First-principles data

## O vacancy decorated with 2 H near the interface of Al₂O₃ on an As-terminated In₀.₅Ga₀.₅As(001) substrate, 1.0 Å deep in a-Al₂O₃ from interface 1 (top As-terminated (001) surface of In₀.₅Ga₀.₅As)
HISS results
remark: one site in one model; one charge is only metastable; the passivant doesn't stay bonded at the defect; includes a wider rearrangement of the stack; the same calculation in HSE06 missed its lab check
transition level above valence band of In0.5Ga0.5As (+2/0): -0.79 eV

## As vacancy near the interface of pseudomorphic In₀.₅Ga₀.₅As on InP(001), at a depth of 6.6 Å in the In₀.₅Ga₀.₅As from interface 1, with 2 Ga + 2 In as nearest neighbors
HISS results
remark: one site in one model; one charge is only metastable; not converged with the cell's size; the same calculation in HSE06 missed its lab check
transition level above valence band of In0.5Ga0.5As (+1/-1): 0.97 eV
transition level above valence band of In0.5Ga0.5As (0/-1): 0.95 eV
transition level above valence band of In0.5Ga0.5As (-1/-2): 1.42 eV